First-principles data

When the reaction Ru(cymene)(chd)* → Ru(cyclo[C(C(CH3)2)CHCHC(CH3)CHCH])(chd)* + H* on Ru(0001) precovered with 5.0 H per nm² (1.59 nm² cell, chd: 1,3-cyclohexadiene, cymene: p-cymene) is calculated with RPBE//rev-vdW-DF2 (remark: the search may have missed a lower arrangement of the layer; any barrier to entering the layer is left out), the apparent activation barrier, referenced to the gas-phase reactant is 1.67 eV.

When gaseous NiCl2(NHMe2) (name: dichloro(dimethylamine)nickel) is calculated with ωB97X-D3(BJ), the ZPVE is 2.686 eV.

We ran RPBE on rescaled r²SCAN geometries on cleavage on the (100) plane of TaAl3 (I4/mmm) (D022 structure, cut between atomic planes 1.92 Å apart, with Ta and Al outermost on both sides) (remark: not checked against measurements) and found that its relaxed work of separation W<sub>sep</sub> in the 1×1 surface cell (both surfaces combined) is 3.66 J m-2, its ideal work of separation W<sub>sep</sub> to create two unrelaxed surfaces is 3.77 J m-2 and its critical stress σ<sub>c</sub> for rigid cleavage, estimated at the r²SCAN peak-stress opening is 27.4 GPa.

We ran r²SCAN on an O atom (bonded to 3 In and 1 Zn; 3.97 Å from the defect) at interstitial H (charge -1; as H on metal; nearest metals Zn at 1.6 Å, Zn at 1.7 Å, In at 2.7 Å, Zn at 2.7 Å and In at 2.8 Å) in amorphous In-Zn mixed oxide with a molar In-to-Zn ratio of 1:3 (remark: such values missed their lab check; a learned potential made the glass; usually not the lowest form at this charge) and found that its ¹⁷O NMR quadrupolar coupling parameter C_Q is 3.76 MHz and its quadrupolar asymmetry parameter η<sub>Q</sub> is 0.61.

When the reaction Pt(MeCp)(CH3)3(g) + H2(g) → Pt(s) + cyclo[C(CH2)CHCHCHCH](g) + 3 CH4(g) is calculated with rev-vdW-DF2 (remark: this method missed its lab check, putting depositions too far uphill), the reaction energy (electronic) is -1.94 eV, the thermodynamic driving force as ΔG of reaction at 200 °C, each gas at 1 bar is -3.16 eV, the thermodynamic driving force as ΔG of reaction at 300 °C, each gas at 1 bar is -3.41 eV and the thermodynamic driving force as ΔG of reaction at 400 °C, each gas at 1 bar is -3.65 eV.

When the reaction SiH<sub>2</sub>(NH<sub>2</sub>)⁺(g) → SiH(NH<sub>2</sub>)(g) + H⁺(g) is calculated with ωB97M-V//ωB97X-D3(BJ) (remark: not checked against measurements), the D(0 K) is 8.93 eV.

We ran HSE06 on a Ga dopant on a Ge site (Ga<sub>Ge</sub>) in ordered Ge<sub>0.25</sub>Si<sub>0.75</sub> (P-4m2) (an ordered alloy) (remark: this method missed its lab check) and found that its most positive thermodynamically stable charge state is 0.00 e and its lowest stable defect charge state is -1 e.

We ran rev-vdW-DF2 on Si(OEt)4 adsorbed on bare NiAl(110) (coverage 1.08 per nm², intact) (remark: the same calculation in r2SCAN+rVV10 missed its lab check; partly dissociated, with a bond stretched by over 18%) and found that its E<sub>ad</sub> (negative values indicate attraction to the surface) is -1.50 eV.

We ran GGA-PBEsol on Ir<sub>3</sub>Ge<sub>7</sub> (Im-3m) (r2SCAN structure) and found that its product of bulk resistivity and electron mean free path, ρ₀λ, for constant mean free path is 86.9 ×10⁻¹⁶ Ω m².

We ran HSE06 on Re on B's site in free-standing monolayer h-BN (remark: such sites, shapes and spins missed their lab check) and found that its N_↑ − N_↓ (q = +1) is 3 Bohr magnetons, its d<sub>min</sub>(Re–N) in charge state +1 is 1.86 Å, its Q<sub>B</sub>(Re) at q = +1 is 1.70 e, its N_↑ − N_↓ (q = 0) is 2 Bohr magnetons, its d<sub>min</sub>(Re–N) in charge state 0 is 1.89 Å and its Q<sub>B</sub>(Re) at q = 0 is 1.33 e.

We ran rev-vdW-DF2//r²SCAN+rVV10 on the reaction aniline → NHPh* + H* (by N-H scission, with the H going to the surface's O) on W(110)-(2×1)-O (0.5 ML, threefold hollow sites) (1.13 nm² cell) (remark: not checked against measurements) and found that its annealed-surface reaction energy, separated reactants to adsorbed products is -0.61 eV.

When a polar Pca2_1 Hf<sub>0.5</sub>Zr<sub>0.5</sub>O<sub>2</sub>(001) slab between the Ti faces of two TiN(111) electrodes shorted together (8 cation planes thick, ordered alloy, rock-salt TiN strained to fit the film, abrupt single-domain model, polarization counted from cubic fluorite, with 1/6 O removed for each outermost cation at its top interface, polarized away from the top interface, planes counted from the interface that the polarization points away from) is calculated with r²SCAN+rVV10 (remark: not checked against measurements; the film became distorted at an interface), the average cation Bader charge in cation layer 7 is 2.54 e and the average cation Bader charge in cation layer 8 is 1.96 e.

When a fully strained (unrelaxed in-plane) epitaxial Au layer on W(100) is calculated with rev-vdW-DF2 (remark: the same calculation in r2SCAN+rVV10 missed its lab check on wetting), the ΔE<sub>f</sub> (ML 1) per atom vs. unstrained bulk metal, negative for wetting is -0.93 eV, the energy cost per atom of growing monolayer 2 from strain-free bulk metal is -0.05 eV, the energy cost per atom of growing monolayer 3 from strain-free bulk metal is 0.03 eV, the change in surface free energy from the first ML at 0 K, with the metal chemical potential set to the bulk metal is -1.48 J m-2, the energy released per atom on forming the first monolayer from free gas-phase atoms (positive if exothermic) is 4.30 eV and the energy per film atom to move the first monolayer from on top of the substrate to just below its top layer is 2.77 eV.

We ran LAK on r²SCAN geometries on an O atom (bonded to 1 In and 3 Zn; 3.32 Å from the defect) at interstitial H (charge -1; as a hydroxyl; nearest metals Zn at 2.3 Å, Zn at 2.5 Å, Ga at 2.6 Å, Zn at 2.6 Å and Ga at 2.7 Å) in InGaZnO<sub>4</sub> in the amorphous phase (remark: such values missed their lab check; a learned potential made the glass; metals trap two of the electrons, and in HSE06 such forms are almost never as stable as charge +1; the sign means little, as η is near 1) and found that its ¹⁷O NMR quadrupolar coupling parameter C_Q is -2.12 MHz.

We ran optB88-vdW//rev-vdW-DF2 on SiCl2OC(CH3)(CHC(CH3)(O)) adsorbed on Ru/Si-terminated CsCl-type RuSi(110) (remark: the same calculation in rev-vdW-DF2 missed its lab check) and found that its ΔE<sub>form</sub> against gas-phase CH<sub>4</sub>, H<sub>2</sub>O, SiH<sub>4</sub>, HCl and H<sub>2</sub> is 1.00 eV.

When the reaction N-H* + MoCl5 → N-MoCl4* + HCl at a full inhibitor layer of butanoic acid (bound by nPrCOOH + NH2* → C4H7O2* + NH3; 4.3 per nm²) on amorphous Si<sub>3</sub>N<sub>4</sub> with 4.3 NH<sub>2</sub> and 4.3 NH per 100 Å² of surface (1.16 nm² cell, gas at 10 Pa) is calculated with transition-state theory on HSE06-D3(BJ)//r²SCAN+rVV10 (remark: not checked against measurements; from a constrained structure, not a true saddle; its edge-sharing tetrahedra may be unusually reactive; one patch of a glass that a learned potential made; the slab has a lower form; with estimated vibrations), the log10 of the reactive sticking coefficient at 400 °C is -14.5.